Simulation summary

rev-vdW-DF2 gives Ge$_2$SbGaTe$_5$ (P3m1, No. 156) ((0001)-plane biaxial strain: -0.8%) a density of states N(E) averaged over approximately E$_F$ ± 0.2 eV of 0.319 states/eV per atom, an elastic strain energy of 0.858 meV/atom and an average in-plane stress (σ$_{xx}$ + σ$_{yy}$)/2 (tensile > 0) of -0.561 GPa.
GGA-PBE predicts that ordered Zr$_{0.25}$Ti$_{0.75}$Si (Pm, No. 6) has a density of states N(E) averaged over approximately E$_F$ ± 0.2 eV of 0.311 states/eV per atom.
PBE+D3(BJ) predicts that ordered W$_{0.5}$Mo$_{0.5}$S$_2$ (P$\bar{6}$m2, No. 187) ((0001)-plane biaxial strain: -2.4%) has a lattice strain perpendicular to the (0001) planes of 0.817 %.
PET-OMat-S (machine-learned potential) predicts that TaVRu$_2$ (P4/mmm, No. 123) has a volume per atom of 14.8 Å3/atom.